Simulation summary

Formula  Space group  Theory  V/N [Å^3/atom]
Hg4S3Te  Pmn21  PBEsol  27.4
Li3Ag2AuAt6  P31m  PET-MAD-S 1.6 (machine-learned potential)  37.5